Calculated properties

BaEuCoAgAs2 [Pmm2], 1 + 1 superlattice by DFT-PBEsol -> mean distance from Eu to its 12 nearest neighbours 3.346 Å